Simulation summary

Lu2PbTe4 in P2/m, monoclinic by strained cells' stresses (r2SCAN+rVV10) => longitudinal elastic stiffness given to AMSET 73 GPa
Ga2Te2S in Cc by strained cells' stresses (r2SCAN+rVV10) => longitudinal elastic stiffness given to AMSET 56 GPa
Cu2MgSiSe4 in I-42m by strained cells' stresses (r2SCAN) => longitudinal elastic stiffness given to AMSET 102 GPa
CdMg2Te5Zn2 in C2, monoclinic, temperature: 900, bands: hse06, carriers: holes, doping: 19 by strained cells' stresses (r2SCAN+rVV10) => longitudinal elastic stiffness given to AMSET 67 GPa
lead hexaselenohypodiphosphate in P2_1/c, monoclinic by strained cells' stresses (r2SCAN+rVV10) => longitudinal elastic stiffness given to AMSET 57 GPa
CBTS in P3_121, trigonal by strained cells' stresses (r2SCAN+rVV10) => longitudinal elastic stiffness given to AMSET 100 GPa
BaIn2Te4 in Cccm, orthorhombic by strained cells' stresses (r2SCAN+rVV10) => longitudinal elastic stiffness given to AMSET 43 GPa
chalcopyrite magnesium silicon arsenide, temperature: 600, carriers: electrons, doping: 19 by strained cells' stresses (r2SCAN+rVV10) => longitudinal elastic stiffness given to AMSET 109 GPa
CsGaS2-mC16 in C2/c by strained cells' stresses (r2SCAN) => longitudinal elastic stiffness given to AMSET 27 GPa
In4Se3S in P63mc by strained cells' stresses (r2SCAN+rVV10) => longitudinal elastic stiffness given to AMSET 50 GPa
Al4GaSb5 in I-4, tetragonal, temperature: 900, bands: hse06, carriers: holes, doping: 19 by strained cells' stresses (r2SCAN+rVV10) => longitudinal elastic stiffness given to AMSET 101 GPa
AsInTeZn in R3m, rhombohedral by strained cells' stresses (r2SCAN) => longitudinal elastic stiffness given to AMSET 88 GPa
CdGa4As4S in R3m by strained cells' stresses (r2SCAN+rVV10) => longitudinal elastic stiffness given to AMSET 125 GPa
Ga4Se3Te in P6_3mc, hexagonal by strained cells' stresses (r2SCAN+rVV10) => longitudinal elastic stiffness given to AMSET 56 GPa
Ag2ZnGeS4 in Pc, temperature: 600, bands: hse06, carriers: electrons, doping: 19 by strained cells' stresses (r2SCAN) => longitudinal elastic stiffness given to AMSET 91 GPa
As4BeGe2Zn in I-4, tetragonal by strained cells' stresses (r2SCAN) => longitudinal elastic stiffness given to AMSET 144 GPa
BeMgSe2 in I-42d, tetragonal by strained cells' stresses (r2SCAN+rVV10) => longitudinal elastic stiffness given to AMSET 104 GPa
Ge3O8Zn2 in P4_332, cubic by strained cells' stresses (r2SCAN) => longitudinal elastic stiffness given to AMSET 251 GPa
AsInSeZn in R3m, rhombohedral by strained cells' stresses (r2SCAN+rVV10) => longitudinal elastic stiffness given to AMSET 98 GPa
CdSe5Zn4 in I-4, tetragonal, temperature: 900, bands: hse06, carriers: electrons, doping: 19 by strained cells' stresses (r2SCAN) => longitudinal elastic stiffness given to AMSET 97 GPa
wurtzite cadmium sulfide, temperature: 900, bands: hse06, carriers: holes, doping: 19 by strained cells' stresses (r2SCAN+rVV10) => longitudinal elastic stiffness given to AMSET 84 GPa
CdIn2Se4 in I-42m by strained cells' stresses (r2SCAN+rVV10) => longitudinal elastic stiffness given to AMSET 57 GPa
tin selenohypodiphosphate in P2_1/c, monoclinic by strained cells' stresses (r2SCAN+rVV10) => longitudinal elastic stiffness given to AMSET 45 GPa
Ga2P4Sr3 in C2/c, monoclinic, temperature: 600, bands: hse06, carriers: electrons, doping: 19 by strained cells' stresses (r2SCAN+U) => longitudinal elastic stiffness given to AMSET 96 GPa